DFT results

O at an interstitial site in amorphous In-Ga-Zn oxide (In:Ga:Zn = 5:1:3 at. ratio), at a site where it rests at charge 0 as a peroxide ion, with O bonded to Ga at 2.03 Å, Zn at 2.14 Å, In at 2.37 Å, and O bonded to Zn at 2.13 Å, Zn at 2.21 Å, In at 2.31 Å, Fermi level at the conduction band minimum, against ½O2
functional: HSE06 hybrid DFT
remark: a learned potential made the glass; not checked against measurements, and a related check on crystals missed; a single hole may be bound too weakly; one site in one model
energy of formation for charge state -1: 0.31 eV

CH₃C(CH)OH/RuSi(110) (CsCl-type, Ru/Si-terminated)
functional: r2SCAN+rVV10//rev-vdW-DF2
remark: the same calculation in rev-vdW-DF2 missed its lab check
formation energy referenced to gas-phase CH₄, H₂O and H₂: 3.27 eV

adsorbed MoBr₂ on Mo(110)
functional: RPBE//rev-vdW-DF2
remark: the same calculation in rev-vdW-DF2 missed its lab check
formation energy, ΔE_form, using solid Mo, HBr gas and H₂ gas as references: -2.48 eV

CHOH adsorbed on Si-terminated C49-TiSi2(021) (axes a < c < b)
functional: RPBE//rev-vdW-DF2
remark: the same calculation in rev-vdW-DF2 missed its lab check
formation energy referenced to gas-phase CH₄, H₂O and H₂: 2.31 eV

H interstitial near the SiO₂/4H-SiC(1-100) interface, 2.3 Å into the amorphous SiO2 from interface 1, bonded to 1 O at charge +1, bonded to 1 O at charge -1, Fermi level at the VBM of 4H-SiC, against H2 molecules
functional: HSE06 hybrid DFT
remark: one site in one model; its depth differs with its charge; not checked against measurements
formation energy for a defect charge of +1: -0.97 eV

WCp adsorbed on W(110)
functional: optB88-vdW//rev-vdW-DF2
remark: the same calculation in rev-vdW-DF2 missed its lab check
formation energy, ΔE_form, using solid W, CH₄ gas and H₂ gas as references: 4.80 eV

interstitial H₂ molecule in In₂O₃ (amorphous), mean over sites beside voids, Fermi level at the conduction band minimum, against H2 gas
functional: HISS
remark: a learned potential made the glass; not checked against measurements
defect formation energy for undissociated H₂ at charge 0: 0.18 eV

fluorine substituting for oxygen in amorphous InGaZnO₄ with a low density of 5.24 g/cm³, at an O site originally bonded to Ga at 1.82 Å, In at 2.15 Å, In at 2.19 Å, Fermi level at the conduction band minimum, against ½F2 and ½O2
functional: HSE06 hybrid DFT
remark: a learned potential made the glass; not checked against measurements; one site in one model
energy of formation for charge state +1: -0.86 eV

Al(CH₃)/Al₃Ti(110) (Al-terminated)
functional: rev-vdW-DF2
remark: this method missed its lab check
formation energy, ΔE_form, using solid Al, CH₄ gas and H₂ gas as references: 0.01 eV

CCHCCHCHCC adsorbed on O-precovered Ru(0001) with 7.9 O atoms per nm², 1.02 nm² cell
functional: rev-vdW-DF2
remark: this method missed its lab check on clean surfaces
formation energy referenced to gas-phase CH₄ and H₂: 9.48 eV
coverage-induced change in adsorption energy from the clean surface (positive if weaker): 2.42 eV

O₂ as a molecular interstitial in an amorphous oxide with cation composition In:Zn = 1:2, at a site beside a void where it rests at charge 0 as a triplet O2 molecule, with O bonded to Zn at 2.17 Å, Zn at 2.43 Å, and O bonded to no metal, Fermi level at the conduction band minimum, against O2 gas
functional: r2SCAN meta-GGA
remark: a learned potential made the glass; not checked against measurements, and a related check on crystals missed; without dispersion; one site in one model; in a larger cell the conduction band may take its electrons
energy of formation for charge state -2: 0.19 eV

N on O's site in amorphous In-Ga-Zn oxide (In:Ga:Zn = 1:4:1), at an O site originally bonded to Ga at 1.85 Å, Ga at 1.91 Å, Ga at 2.01 Å, Fermi level at the conduction band minimum, against ½N2 and ½O2
functional: HISS
remark: a learned potential made the glass; not checked against measurements, and a related check on crystals missed; a single hole may be bound too weakly; one site in one model
energy of formation for charge state 0: 4.47 eV

cyclo[CH2CH2CH2CHCH2CH2CHCH] adsorbed on Si-terminated PtSi(011) (axes b < a < c)
functional: r2SCAN+rVV10//rev-vdW-DF2
remark: the same calculation in rev-vdW-DF2 missed its lab check
formation energy referenced to gas-phase CH₄ and H₂: 5.92 eV

CH3N(CH2)CH2CH2N(CH3)CH3 adsorbed on Al/Ni-terminated NiAl(110)
functional: rev-vdW-DF2
remark: this method missed its lab check
formation energy referenced to gas-phase CH₄, NH₃ and H₂: 5.02 eV

adsorbed CH₃N(C)CH₂CN(CH₃)CH₃ on Ni(111)
functional: r2SCAN+rVV10//rev-vdW-DF2
remark: the same calculation in rev-vdW-DF2 missed its lab check
formation energy referenced to gas-phase CH₄, NH₃ and H₂: 6.67 eV

interstitial O in amorphous Ga-Zn oxide (Ga:Zn = 1:5), at a site where it rests at charge 0 as a peroxide ion, with O bonded to Zn at 2.03 Å, Zn at 2.04 Å, and O bonded to Zn at 1.90 Å, Zn at 2.16 Å, Fermi level at the conduction band minimum, against ½O2
functional: DD-PBE0
remark: a learned potential made the glass; not checked against measurements, and a related check on crystals missed; one site in one model
energy of formation for charge state 0: 0.89 eV
energy of formation for charge state -2: -2.76 eV

CH₃CCHCCH₂ on Al-terminated θ-CuAl₂(001)
functional: r2SCAN+rVV10//rev-vdW-DF2
remark: the same calculation in rev-vdW-DF2 missed its lab check
formation energy referenced to gas-phase CH₄ and H₂: 5.13 eV

SiCl adsorbed on Rh(211)
functional: r2SCAN+rVV10//rev-vdW-DF2
remark: the same calculation in rev-vdW-DF2 missed its lab check; the slab's lower magnetic state isn't used
formation energy referenced to gas-phase SiH₄, HCl and H₂: -3.98 eV

SiF₃ on the Ni/Si-terminated NiSi(010) surface (b < a < c setting)
functional: RPBE//rev-vdW-DF2
remark: the same calculation in rev-vdW-DF2 missed its lab check
formation energy referenced to gas-phase HF, SiH₄ and H₂: -3.70 eV

missing O atom near the interface of a SiO₂ film on Si(111), 5.6 Å into the amorphous SiO2 from interface 2, at a site bonded to 2 Si, Fermi level at the VBM of Si, against O2 molecules
functional: HISS
remark: one site in one model; not checked against measurements
formation energy for a defect charge of +2: 7.76 eV
formation energy for a defect charge of +1: 7.80 eV
formation energy for a defect charge of 0: 5.73 eV

CHNH2 adsorbed on Pt(111)
functional: r2SCAN+rVV10//rev-vdW-DF2
remark: the same calculation in rev-vdW-DF2 missed its lab check
formation energy referenced to gas-phase CH₄, NH₃ and H₂: 0.39 eV

SiBr₂Cl on the Mo/Si-terminated (110) surface of tetragonal MoSi₂
functional: rev-vdW-DF2
remark: this method missed its lab check
formation energy with HCl(g), SiH₄(g), HBr(g) and H₂(g) as reference species: -4.46 eV

fluorine substituting for oxygen in amorphous indium zinc oxide with In:Zn = 1:5, at an O site originally bonded to Zn at 2.02 Å, Zn at 2.04 Å, Zn at 2.05 Å, In at 2.30 Å, Fermi level at the conduction band minimum, against ½F2 and ½O2
functional: HSE06 hybrid DFT
remark: a learned potential made the glass; not checked against measurements; one site in one model; the ion has left its site, so it's more like an interstitial near a neutral vacancy
energy of formation for charge state -1: 0.41 eV

star-C4 adsorbed on Al/Ir-terminated IrAl(110), star-C4: three bare carbon atoms around a fourth
functional: RPBE//rev-vdW-DF2
remark: the same calculation in rev-vdW-DF2 missed its lab check
formation energy referenced to gas-phase CH₄ and H₂: 10.38 eV

peroxo species hosting self-trapped holes (charge state +2) in the amorphous phase of Ga₂O₃, on atoms within a few Å of an O site at the top of the valence band, originally bonded to Ga at 1.80 Å, Ga at 1.87 Å, Ga at 2.13 Å, Fermi level at the conduction band minimum, against the perfect film
functional: HSE06 hybrid DFT
remark: a learned potential made the glass; not checked against measurements, and a related check on crystals missed; one site in one model
energy of formation for charge state +2: 5.34 eV

interstitial O in amorphous In-Ga oxide (In:Ga = 3:1), mean over sites, Fermi level at the conduction band minimum, against ½O2
functional: r2SCAN meta-GGA
remark: a learned potential made the glass; not checked against measurements, and a related check on crystals missed
energy of formation for charge state 0: 0.83 eV
energy of formation for charge state -2: -0.17 eV

Ta(NH3)Cp(CO)2 adsorbed on N-terminated ε-TaN(10-11)
functional: r2SCAN+rVV10//rev-vdW-DF2
remark: the same calculation in rev-vdW-DF2 missed its lab check; a bond is so stretched that an adsorbate may be little more than its pieces; a pose with a barely broken bond is lower; some starts fell apart, so it may be short-lived
energy of formation from Ta(s), CH₄(g), H₂O(g), NH₃(g) and H₂(g): 4.76 eV

SiCl₂I adsorbed on Ni-terminated δ-Ni₂Si(100) (axes b < a < c)
functional: rev-vdW-DF2
remark: this method missed its lab check; a bond is so stretched that an adsorbate may be little more than its pieces; some starts fell apart, so it may be short-lived
formation energy with HCl(g), SiH₄(g), HI(g) and H₂(g) as reference species: -4.53 eV

fluorine substituting for oxygen in amorphous indium zinc oxide with In:Zn = 1:3, at an O site originally bonded to Zn at 1.97 Å, Zn at 1.99 Å, Zn at 2.06 Å, In at 2.22 Å, Fermi level at the conduction band minimum, against ½F2 and ½O2
functional: HSE06 hybrid DFT
remark: a learned potential made the glass; not checked against measurements; one site in one model
energy of formation for charge state +1: -1.02 eV
energy of formation for charge state -1: 2.63 eV

nitrogen substituting for oxygen in amorphous indium gallium oxide with In:Ga = 2:1, at an O site originally bonded to Ga at 1.87 Å, Ga at 1.89 Å, In at 2.41 Å, In at 2.47 Å, Fermi level at the conduction band minimum, against ½N2 and ½O2
functional: r2SCAN meta-GGA
remark: a learned potential made the glass; not checked against measurements, and a related check on crystals missed; one site in one model
energy of formation for charge state +1: 5.79 eV
energy of formation for charge state -1: 3.49 eV

atomic Si adsorbed on Si-terminated CoSi2(111) precovered with 16.1 Si per nm², 1.12 nm² cell
functional: RPBE//rev-vdW-DF2
remark: the same calculation in rev-vdW-DF2 missed its lab check on clean surfaces
formation energy referenced to gas-phase SiH₄ and H₂: 0.41 eV
coverage-induced change in adsorption energy from the clean surface (positive if weaker): 0.57 eV

interstitial O in amorphous In-Ga-Zn oxide (In:Ga:Zn = 4:2:3), at a site where it rests at charge 0 as a peroxide ion, with O bonded to Ga at 1.96 Å, In at 2.19 Å, and O bonded to In at 2.09 Å, Zn at 2.19 Å, In at 2.64 Å, Fermi level at the conduction band minimum, against ½O2
functional: r2SCAN meta-GGA
remark: a learned potential made the glass; not checked against measurements, and a related check on crystals missed; one site in one model; includes a lasting rearrangement of the glass
energy of formation for charge state -2: -0.74 eV